Calculated properties

compound, space group, theory, remark, ω_max(Γ) [cm^-1]
HfTi4MoN6, "P4/mmm, No. 123", PET-OMAD-S (machine-learned potential), without LO-TO splitting, 623